The (010) surface of WVO4 in Cmmm (13.7 Å film) was studied in GGA-PBE, where its work function equals 5.10 eV. Ti substituting for Sb (site 2 of 3) in a sheet of ScSb3Se2Te4 (1 in 6) was studied in HSE (remark: doubtful), where its calculated widest gap near the Fermi level equals 1.174 eV. Within MACE-MPA-0 (machine-learned potential), Ga$_3$Al$_2$P$_4$As in Cm is found to have a volume of 21.3 Å³ per atom. Within PBE+D3(BJ), a (110) film of InAs (indium monoarsenide) (thickness ~11 Å, Sb replacing the outermost As atoms) is found to have an electron affinity of 3.99 eV. Within GGA-PBEsol, a neutral Y vacancy defect in ScYO$_3$ in C2/m (supercell of 30 atoms) is found to have a mean outward shift of the defect site's first shell of neighbours of 0.159 Å and a largest shift of a host atom of 0.518 Å. A neutral Nb-on-Ta antisite in TaNb3Sb4 in Pmm2 (32-atom cell) was studied in GGA-PBEsol, where its calculated gap between filled and empty levels equals 0.000 eV. A sheet of Sb$_4$SeTe$_5$ in C2/m (layer number N = 1) was studied in LDA (remark: doubtful: it includes the strain energy of another functional's geometry), where its energy of formation equals -0.07 eV per atom. Within GGA-PBEsol, a (110)-oriented MnFe$_2$Ni$_3$ surface in Pmmm (thickness t = 4.0 Å) is found to have a surface energy of 2.37 J/m².